First-principles data

PET-MAD-S 1.6+D3(BJ) (machine-learned potential) gives ZrS2 in #164 a V/N of 23 Å^3/atom.
DFT-PBE gives HfZr3Si4 in #25 a V/N of 18 Å^3/atom.